First-principles data

IrCu₃Al₆ in P3m1 / r²SCAN / density of electronic states g(E) within roughly 0.2 eV on either side of the Fermi level: 0.162 states/eV per atom
PtZn3 in I4/mmm, (100) surface, 7.5 Å film / HSE06 (remark: doubtful) / density of electronic states g(E) within roughly 0.2 eV on either side of the Fermi level: 0.198 states/eV per atom
ordered PdIn₀.₅Al₀.₅(110) in P4/mmm, 17.3 Å thick layer / r²SCAN+SOC / density of electronic states g(E) within roughly 0.2 eV on either side of the Fermi level: 0.322 states/eV per atom
La₃CoBi(100) in I4/mcm, 11.2 Å thick layer / HSE06 / density of electronic states g(E) within roughly 0.2 eV on either side of the Fermi level: 0.594 states/eV per atom
PtAuBi₂(11-20) in R-3m, 4.0 Å thick layer / r²SCAN / density of electronic states g(E) within roughly 0.2 eV on either side of the Fermi level: 0.394 states/eV per atom
HfRh₃Ge₂(10-10) in P6₃/mmc, 3.7 Å thick layer / r²SCAN+SOC / density of electronic states g(E) within roughly 0.2 eV on either side of the Fermi level: 0.709 states/eV per atom
VTa2NbC4 in R-3m, (11-20) surface, 6.2 Å film / r²SCAN+SOC / density of electronic states g(E) within roughly 0.2 eV on either side of the Fermi level: 0.463 states/eV per atom
GdRuSi(100) in P4/nmm, 8.3 Å thick layer / PBEsol / density of electronic states g(E) within roughly 0.2 eV on either side of the Fermi level: 0.839 states/eV per atom / spin polarization ratio near the Fermi energy: -7.19 % / maximum local spin moment: 6.843 μB